At the B2GP-PLYP-D3(BJ)//ωB97X-D3(BJ) level, the gas-phase dissociative electron attachment e⁻ + NHiPr → (CH3)2CNH + H⁻ (parent molecule: isopropylaminyl radical) (remark: not checked against measurements) shows a reaction threshold energy from thermochemistry at 0 K of 0.42 eV.
According to a mean-field microkinetic model on r2SCAN+rVV10//rev-vdW-DF2 (worse than guessing on published processes), the Ir(MeCp)(COD)/HCOOH process for thermal ALD of Ir on Ir(111) (doses: 10 Pa for 2 s then 100 Pa for 10 s, with 5 s purges, cod: 1,5-cyclooctadiene) (remark: this model missed its lab check; the model has no sink for the precursor's carbon, so any that stays limits growth; no growth of Ir, with solid C favoured; that may be false, as this functional puts deposition too far uphill) has a net Ir loading per cycle at T = 100 °C of 0.00 atoms/nm², a net Ir loading per cycle at T = 200 °C of 0.00 atoms/nm², a net Ir loading per cycle at T = 300 °C of 0.00 atoms/nm² and a net Ir loading per cycle at T = 400 °C of 0.00 atoms/nm².
At the DFT-HSE06 level, a Hf atom (bonded to 6 O at 1.94 to 2.29 Å; 5.6 Å into the amorphous HfO2 from the interface) in a stack of HfO2 on In-terminated InAs(001) (remark: one small model of the interface) shows a q_Hf (IAO, ground state) of 1.50 e.
According to r2SCAN-D4/SMD//B3LYP-D4, the wet-etch reaction in which aqueous HF$_{2}$⁻ breaks the Si-Si bond of silicon modeled as a Si(SiH$_{3}$)(OH)F-SiH$_{3}$ cluster (3 additional explicit H₂O, etchant at 1 mol L⁻¹, associative reaction path) (remark: this method missed its lab check) has a free energy of the product complex with respect to the isolated reactants at 25 °C of -123.6 kJ mol⁻¹.
At the PBE0-D3(BJ) on r2SCAN+rVV10 geometries level, one He atom in amorphous ZrO2 (at one cell's bottleneck, in a ring of 4 Zr and 4 O atoms, centred 0.52 Å from the nearest atom of the undisturbed glass, closest contact He to O 2.23 Å) (remark: not checked against measurements; a learned potential made the glass; bonds of the glass change) shows a bottleneck energy of the easiest permeation path through the glass, relative to the permeant in vacuum of 2.18 eV and a migration barrier from the lowest-energy site to the highest saddle point on the most favorable path through the glass of 1.98 eV.
According to DFT-PBEsol, wurtzite GaN with Sc on 16.7% of the cation sites, with the dopants filling adjacent basal planes in turn (stress-free, Ga40Sc8N48 cell, uniform polarization reversal through the layered hexagonal structure) has a P$_{s}$ along c (ΔP/2) of 127.4 μC/cm².
According to rev-vdW-DF2, a single Mn adatom on Si(100)-(2×1), with one Cl on each dimer atom (remark: the same calculation in r2SCAN+rVV10 missed its lab check on metal adatoms; the adatom is metastable, as it's lower once it enters or rearranges the surface) has an adatom adsorption energy E$_{ads}$ (gas-phase atom as zero, negative if bound) of -1.448 eV.
At the B2GP-PLYP-D3(BJ)//ωB97X-D3(BJ) level, the loss of PF$_{3}$ from Ru(CO)$_{4}$(PF$_{3}$) to give Ru(CO)$_{4}$ in the gas phase (remark: not checked against measurements) shows a BDE(0 K) of 1.58 eV.
According to r2SCAN + T-matrix and Boltzmann transport, H on the As site in ZB indium arsenide (charge state +2, off-site H (interstitial–vacancy-like), free-carrier scattering neglected, defect concentration 1×10²⁰ cm⁻³) (remark: this method missed its lab check on dopants that give free carriers; the defect's scattering is probably a little low; the host's gap nearly or wholly closes in this functional) has a κ$_{L}$ (300 K, boundary MFP 20 nm) of 2.22 W/m·K, a κ$_{L}$ (300 K, boundary MFP 100 nm) of 3.57 W/m·K and a κ$_{L}$ (300 K, boundary MFP 1000 nm) of 5.40 W/m·K.
According to PBE0-D3(BJ)/SMD//B3LYP-D4, the aqueous cleavage of the Si-Si bond of SiH-Si across the dimer of a nine-atom cage cut from Si(100) and capped with H (a cluster model of silicon) by HF (3 extra explicit H2O, [etchant] = 1 M, direct route, no adduct) (remark: this method missed its lab check; the change with temperature is unreliable; rough, as its top isn't a saddle) has a log10(k$_{Eyring}$/s⁻¹) per bond at 80 °C with 1 mol/L etchant of -3.7.
At the r2SCAN+rVV10 level, the etch step (*O)3Si(OH) + HF(g) → (*O)3SiF + H2O(g) (HF replacing OH, with a neighbouring group of the surface as the proton's relay) on amorphous SiO2 with 4.1 OH per nm² (at a site where one Si atom starts bonded to O at 1.60, O at 1.63, O at 1.64, O at 1.64 Å, 1.45 nm² cell) (remark: one patch of a glass that a learned potential made; one site of one small amorphous model; the surface is metastable, as it has a lower form) shows a ZPE correction to the activation energy from the adsorbed state of 0.01 eV, a ZPE correction to the transition-state energy (vs. separated reactants) of 0.10 eV, a ΔZPE of adsorption before reaction of 0.09 eV and a ZPE correction to the reaction energy (separated reactants → separated products) of 0.00 eV.
At the PBE0-D3(BJ) on r2SCAN+rVV10 geometries level, the reaction Hf-O + NH3 → Hf-NH2 + H-O of one molecule with one Hf-O bond in glassy HfSiO$_{4}$ (attack at the Hf of one HfO7 unit, 2.16 Å bond taken as typical, leaving O shared by 3 Hf at 90° and 147° to this bond) (remark: a learned potential made the glass) shows a calculated HOMO–LUMO gap at Γ of the initial molecule-free cell of 6.71 eV and a calculated E$_{g}$ (supercell, Γ, pre-reaction complex) of 6.68 eV.
At the r2SCAN+rVV10 level, the reaction [O]* + Mo(CO)6 → [O]Mo(CO)5* + CO at a full inhibitor layer of CF3COOH (bound by CF3COOH → C2OF3* + O* + ½ H2; 3.4 per nm²) on clean W(110) surface (supercell area of 1.48 nm²) (remark: not checked against measurements) shows a reaction energy to the adsorbed products, relative to the separated reactants of 0.05 eV and an energy of the separated products relative to the separated reactants of 0.97 eV.
According to DFT-r2SCAN, Li on Zn's site next to a vacancy of O in wurtzite ZnO [P63mc] (in its lowest form at each charge) (remark: not checked against measurements) has a trap level E$_{t}$ − E$_{v}$ (1+/1-) of 1.25 eV, a pressure coefficient of ε(+1/-1) − E$_{V}$ of -60 meV/GPa and a pressure coefficient of the energy separation from the (+1/-1) level up to the CBM of 71 meV/GPa.
According to a collision-limit estimate on ωB97M-V//PBE0-D3(BJ), the gas-phase reaction BiCl2(NMe2) → BiCl2 + NMe2 (remark: not checked against measurements) has a common logarithm of an upper bound on the high-pressure-limit rate constant in s⁻¹ at 200 °C of -0.8, a common logarithm of an upper bound on the high-pressure-limit rate constant in s⁻¹ at 300 °C of 2.6 and a common logarithm of an upper bound on the high-pressure-limit rate constant in s⁻¹ at 400 °C of 5.1.
According to PBEsol on rescaled r2SCAN geometries, a free-standing 0.8 nm thick (100) film of CuAl2 [I4/mcm] (8 atomic layers, both faces Al-terminated and cut 1.09 Å above the next Al layer, 300 K, current along [010]) (remark: not checked against measurements) has a ballistic-limit G/W of 7.87 G₀/nm, a ballistic electrical conductance divided by cross-section area of 0.761 ×10¹⁵ S/m², a bulk-normalized ballistic conductance per area of 0.797 and a σ/σ$_{bulk}$ in the constant relaxation time approximation with τ = τ$_{bulk}$ of 0.851.
According to HSE06 on r2SCAN geometries, an O atom (bonded to 3 In and 1 Ga; 3.91 Å from the defect) at an O vacancy holding one H (charge -1; as H on metal; the missing O was bonded to 3 In; nearest metals In at 1.6 Å, In at 2.1 Å, In at 2.2 Å, Ga at 2.9 Å and Ga at 3.5 Å) in a-InGaZnO$_{4}$ (cooling rate 3 K/ps) (remark: such values missed their lab check; a learned potential made the glass; metals trap two of the electrons, and in HSE06 such forms are almost never as stable as charge +1) has a nuclear quadrupole coupling constant C_Q of ¹⁷O of -1.95 MHz.
According to HISS, V_O with added N near the a-Al$_{2}$O$_{3}$/a-InGaZn$_{4}$O$_{7}$ interface (depth in a-InGaZn$_{4}$O$_{7}$ = 6.4 Å, relative to interface 1) (remark: one site in one model; a lower structure may be missing; includes a wider rearrangement of the stack; not checked against measurements) has a defect passivation energy, N$_{2}$ molecule reference, mid-gap Fermi level of amorphous InGaZn$_{4}$O$_{7}$ (negative = energy released) of 2.20 eV and a passivation reaction energy at the midgap Fermi level of amorphous InGaZn$_{4}$O$_{7}$, NH$_{3}$ consumed and 3/2 H$_{2}$ formed (negative if exothermic) of 3.43 eV.
According to transition-state theory on HSE06-D3(BJ)//r2SCAN+rVV10, the reaction N-H* + Ru(C6H6)(chd) → N-Ru(chd)(C6H6·H)* (Ru(C6H6)(chd) = (benzene)(1,3-cyclohexadiene)ruthenium) on amorphous Si3N4 with 4.3 NH2 and 4.3 NH per nm² (1.16 nm² cell, gas at 10 Pa) (remark: r2SCAN+rVV10 missed its lab check on sticking probabilities; a lower path may exist; its edge-sharing tetrahedra may be unusually reactive; one patch of a glass that a learned potential made; the product can fall back, so it assumes a further step that takes 1 s; the slab has a lower form; with estimated vibrations) has a log10 of the net turnover frequency in s⁻¹ at 150 °C, neglecting competing reactions of -23.2, a log10 of the net turnover frequency in s⁻¹ at 250 °C, neglecting competing reactions of -21.7, a log10 of the net turnover frequency in s⁻¹ at 350 °C, neglecting competing reactions of -20.7 and a log10 of the net turnover frequency in s⁻¹ at 450 °C, neglecting competing reactions of -19.9.
At the DD-RSH-CAM level, Ru on the As site in monoclinic arsenic selenide (Wyckoff position 4e, coordinated by 3 Se at 2.42 Å on average) (remark: this charge state isn't settled) shows a nearest-neighbour distance d$_{NN}$ of Ru (neighbour: Se), charge -3 of 2.40 Å and an off-center displacement of Ru (charge state -3) of 0.18 Å.
At the a collision-limit estimate on r2SCAN-D4//PBE0-D3(BJ) level, the gas-phase reaction SiMe3(OCH2CF3) → SiMe3 + OCH2CF3 (remark: not checked against measurements) shows a common logarithm of an upper bound on the high-pressure-limit rate constant in s⁻¹ at 200 °C of -31.8, a common logarithm of an upper bound on the high-pressure-limit rate constant in s⁻¹ at 300 °C of -22.7 and a common logarithm of an upper bound on the high-pressure-limit rate constant in s⁻¹ at 400 °C of -16.4.
According to DD-PBE0 on HSE06 geometries, Mo on the Hf site in monoclinic hafnia [P2$_{1}$/c, monoclinic] (charge -3, spin 1/2, about C1 symmetry, nucleus: Hf with 7 O at 2.04 to 2.26 Å, 3.82 Å from the atom with the most spin) (remark: hardly checked against measurements for such a metal; this charge is never the stable one; the isotropic part lacks core polarization) has a ¹⁷⁷Hf isotropic hyperfine parameter a$_{iso}$ of 8.50 MHz and a ¹⁷⁷Hf dipolar HFC A$_{dip}$ (A∥ = A$_{iso}$ + 2A_dip) of 0.44 MHz.
According to HSE06 at r2SCAN's lattice, the complex formed by C on the O site and C on the O site in alpha-aluminum oxide (C1 geometry, q = -2) has an avg. C–Al separation (3 Al neighbours, C of the defect more distant from its closest Al) of 1.920 Å and a ⟨d(C–Al)⟩ (3 neighbors, defect C with the smaller minimum C–Al distance) of 1.894 Å.
At the RPBE on rescaled r2SCAN geometries level, a free-standing 1.15 nm thick (111) film of Al [Fm-3m] (5 atomic layers, with 7.3 N atoms/nm² adsorbed in an ordered layer on the top face, 300 K, current along [10-1]) (remark: not checked against measurements) shows a ballistic-limit G/W of 11.1 G₀/nm, a ballistic electrical conductance divided by cross-section area of 0.735 ×10¹⁵ S/m², a bulk-normalized ballistic conductance per area of 0.509, a σ/σ$_{bulk}$ in the constant relaxation time approximation with τ = τ$_{bulk}$ of 0.285 and a ballistic conductance normalised by that of the bare film for the same transport direction of 0.548.
According to r2SCAN+rVV10//rev-vdW-DF2, CH3CCH adsorbed on Si-terminated NiSi2(111) (remark: the same calculation in rev-vdW-DF2 missed its lab check) has a binding energy to the surface (negative if bound) of -2.00 eV and a formation energy referenced to gas-phase CH$_{4}$ and H$_{2}$ of 3.30 eV.
According to DFT (LDA), perovskite SrTiO3 with 4 Ba for Sr in 8 formula units (one quasi-random cell, (001) film clamped to the lattice of SrMoO3, space group Cc, pseudocubic axes a ≤ b) (remark: not checked against measurements; for one orientation of the dopants; the cell is polar, so this may be a frozen ferroelectric's response; omits the quantum motion that keeps real SrTiO3 non-polar; includes local shifts around the defects) has a polarization P from ionic displacements and formal charges of 14.9 μC/cm².
At the rev-vdW-DF2 level, atomic Si adsorbed on Mo(321) shows a Bader charge on the adsorbate (net) of -0.41 e, a ΔΦ upon adsorption (1 adsorbate per 1.11 nm²) of 0.10 eV and a highest unscaled harmonic adsorbate frequency ω$_{max}$ of 292 1/cm.
At the DFT (LDA) level, an AbA BcB CaC AbA homostructure of 4 WSe$_{2}$ monolayers (planes listed from the bottom, A/B/C for anions, vertical displacement field given as D/ε0, positive values point upward, coordinates frozen, lower vacuum potential subtracted from upper, not counting the external field's own drop) (remark: not checked against measurements) shows a Δφ (D/ε$_{0}$ = -2 V/nm) of -4698.5 mV, a Δφ (D/ε$_{0}$ = -1 V/nm) of -2448.4 mV, a Δφ (D/ε$_{0}$ = -0.4 V/nm) of -1098.4 mV, a Δφ (D/ε$_{0}$ = 0 V/nm) of -198.3 mV, a Δφ (D/ε$_{0}$ = 0.4 V/nm) of 701.8 mV and a Δφ (D/ε$_{0}$ = 1 V/nm) of 2051.7 mV.
According to DD-RSH-CAM, Si on the Te site in monoclinic arsenic tritelluride (4i lattice site, nearest-neighbour shell of 3 As atoms, mean separation 2.82 Å) (remark: a further charge may be stable; a lower state may be missing; this method missed its lab check) has a highest thermodynamically stable charge state of 0.00 e and a lowest stable defect charge state of -2 e.
At the PBEsol ΔSCF on r2SCAN geometries level, Ga on the Al site in 2H-aluminum nitride (charge 0, atom: Al with 4 N at 1.88 to 1.90 Å, 3.1 Å from the defect) (remark: such values missed their lab check, which had only other elements) shows an Al 2p core-level binding energy shift from the defect-free crystal of -0.03 eV.
According to ωB97M-V//ωB97X-D3(BJ), the gas-phase dissociation SiH2F(NsBu2)⁺ → SiH2(NsBu2)⁺ + F (remark: not checked against measurements) has a ΔE$_{diss}$(0 K) of 4.58 eV.
According to PBE0-D3(BJ)/SMD//B3LYP-D4, the aqueous cleavage of the Si-N bond of SiH3-NHSiH3 (a cluster model of hydrogen-rich nitride or polysilazane) by H3PO4 (3 further explicit waters, etchant at 1 mol/L, an alternative to the lowest path found, associative path) (remark: this method missed its lab check; rough, as a constrained structure stands in for a saddle; ωB97M-V's Si-N barriers are far below those from measured etch rates) has a largest free energy barrier at 25 °C measured from the reactants or any preceding minimum of 64.3 kJ mol⁻¹.